Simulation summary

1. (100) Co$_2$Pd$_2$Ni$_3$ surface (#44), 3.9 Å film: PBEsol density of states N(E) averaged over approximately E$_F$ ± 0.2 eV 1.466 states/eV per atom, spin polarization near the Fermi level -79.66 %, max. atomic spin moment m$_s$ 2.048 μ_B
2. Pt$_2$NiAg, slab model of the (11$\bar{2}$0) surface, about 8 Å thick: r2SCAN density of states N(E) averaged over approximately E$_F$ ± 0.2 eV 0.725 states/eV per atom, spin polarization near the Fermi level -52.61 %, max. atomic spin moment m$_s$ 1.118 μ_B
3. Ag2Cu3Al8 (Cmmm), (110) surface, 13.7 Å film: HSE06 density of states N(E) averaged over approximately E$_F$ ± 0.2 eV 0.275 states/eV per atom
4. (100) Zr$_2$Ti$_2$BiSb surface (#107), 6.0 Å film: PBEsol density of states N(E) averaged over approximately E$_F$ ± 0.2 eV 1.517 states/eV per atom
5. (11$\bar{2}$0) YPt$_2$Al surface (#166), 8.7 Å film: r2SCAN density of states N(E) averaged over approximately E$_F$ ± 0.2 eV 0.532 states/eV per atom
6. Fe$_2$PtNi (#166): PBEsol density of states N(E) averaged over approximately E$_F$ ± 0.2 eV 0.892 states/eV per atom, Fermi-surface average of v$_F$ 3.442 10⁵ m/s, spin polarization near the Fermi level -58.87 %, polycrystalline shear modulus in the Voigt-Reuss-Hill approximation 96.12 GPa, Hill Young's modulus E$_H$ 251.7 GPa, elastic stiffness c11 381.3 GPa
7. (10$\bar{1}$0) La$_2$Pd$_4$InAl surface (#164), 3.9 Å film: MS1 density of states N(E) averaged over approximately E$_F$ ± 0.2 eV 0.701 states/eV per atom
8. Mo2CoNi (I4/mmm), (100) surface, 3.7 Å film: LDA (remark: doubtful) density of states N(E) averaged over approximately E$_F$ ± 0.2 eV 1.099 states/eV per atom
9. (100) LaZr$_2$Ga$_2$ surface (#139), 8.5 Å film: r2SCAN density of states N(E) averaged over approximately E$_F$ ± 0.2 eV 1.337 states/eV per atom
10. YScAgCu, slab model of the (110) surface, about 10 Å thick, with La for the outermost Y: r2SCAN density of states N(E) averaged over approximately E$_F$ ± 0.2 eV 0.831 states/eV per atom
11. ThN, (001) film, about 13 Å thick, with Ti for the outermost Th: HSE06 density of states N(E) averaged over approximately E$_F$ ± 0.2 eV 0.566 states/eV per atom
12. Hf2PtGa2 (C2/m), (001) surface, 8.6 Å film: r2SCAN+SOC density of states N(E) averaged over approximately E$_F$ ± 0.2 eV 0.524 states/eV per atom
13. (0001) Mg$_2$PdAl surface (#194), 4.3 Å film: BLYP density of states N(E) averaged over approximately E$_F$ ± 0.2 eV 0.375 states/eV per atom
14. SrPdNiGa5 (Imm2), (010) surface, 7.1 Å film: PBEsol density of states N(E) averaged over approximately E$_F$ ± 0.2 eV 0.568 states/eV per atom
15. (0001) ScPd$_2$In$_2$ surface (#164), 5.5 Å film: MS-PBEl (remark: doubtful) density of states N(E) averaged over approximately E$_F$ ± 0.2 eV 0.515 states/eV per atom
16. Cu$_3$Si (tricopper silicide) (#194): HSEsol density of states N(E) averaged over approximately E$_F$ ± 0.2 eV 0.207 states/eV per atom
17. TiAl (Pmma), (010) surface, 17.4 Å film: mBEEF density of states N(E) averaged over approximately E$_F$ ± 0.2 eV 0.970 states/eV per atom
18. (001) Pt$_3$AgCu$_8$ surface (#12), 12.8 Å film: r2SCAN+rVV10 (remark: doubtful) density of states N(E) averaged over approximately E$_F$ ± 0.2 eV 0.341 states/eV per atom
19. (101) TiNb$_4$Ge$_3$ surface (#140), 4.5 Å film: HSE06 density of states N(E) averaged over approximately E$_F$ ± 0.2 eV 0.585 states/eV per atom
20. (100) LaSc$_2$Ga$_4$ surface (#71), 8.1 Å film: HSE03 density of states N(E) averaged over approximately E$_F$ ± 0.2 eV 0.732 states/eV per atom
21. TaNb2Ru5 (Pbam), (100) surface, 10.8 Å film: HISS density of states N(E) averaged over approximately E$_F$ ± 0.2 eV 0.324 states/eV per atom
22. CaMgAu$_2$, slab model of the (10$\bar{1}$0) surface, about 9 Å thick (on the ordered crystal's own axes), with Zn for the outermost Au: vdW-DF-C09 density of states N(E) averaged over approximately E$_F$ ± 0.2 eV 0.555 states/eV per atom
23. (100) YbAu$_2$Si$_2$ surface (#139), 4.3 Å film: r2SCAN (remark: doubtful) density of states N(E) averaged over approximately E$_F$ ± 0.2 eV 1.342 states/eV per atom
24. (010) La$_3$Y$_2$Au$_3$ surface (#71), 8.0 Å film: optPBE-vdW density of states N(E) averaged over approximately E$_F$ ± 0.2 eV 1.348 states/eV per atom